Computed values

V₃Nb₃As₂ (R32)
functional: PET-OMAD-S (machine-learned potential)
V/N: 15 A^3/atom